| Crystal | Space group | Theory | r2SCAN electron-phonon coupling constant λ at a doping of 0.05 holes per atom | Logarithmic average frequency of the Eliashberg function α²F(ω) from r2SCAN with 0.05 doped holes per atom [meV] | r2SCAN superconducting transition temperature from anisotropic theory with 0.05 holes per atom [K] | SC transition temperature (r2SCAN, hole-doped, 0.05 h⁺/atom) [K] |
|---|---|---|---|---|---|---|
| strontium magnesium antimonide (Sr2Mg2Sb3) | C2/m | r²SCAN | 0.16 | 10.2 | 0.0 | 0.0 |
| potassium lithium arsenide (KLi2As) | Pmmn | r²SCAN | 0.251 | 25.4 | 0.0 | 0.0 |
| CdGaSbTe | R3m | r²SCAN | 0.253 | 10.3 | 0.0 | 0.0 |
| CdAl4As4Se | R3m | r²SCAN | 0.303 | 18.1 | 0.0 | 0.0 |